Compound & Space group & Case & Method & Result & measured \\
\hline
Sr2ZrTiO6 & I4/m & +1% uniaxial strain along [001] & HSE03 & calculated band gap 3.92 eV & - \\
B₂PN & - & two-dimensional structure, uniaxially strained by +1.6% along a shortest lattice vector, transverse dimensions unchanged & DFT (PBEsol) & conduction band minimum below the vacuum level 3.29 eV & - \\
Mg3CdO4 & Pm-3m & -2% biaxial strain in the (001) plane & DFT (PBEsol) & E_strain 8.416 meV atom⁻¹; average in-plane stress (tensile positive) -6.408 GPa & - \\
matlockite-type BaFCl & No. 129 & - & DFT (PBE) & lowest Γ-point phonon frequency excluding acoustic modes (imaginary reported as negative) 75.96 cm^-1; ε_∞ (isotropic average) 2.922; mean long-wavelength refractive index 1.709; optical birefringence (extraordinary minus ordinary) -0.012 & refractive index = 1.64 (tetragonal, single value) \\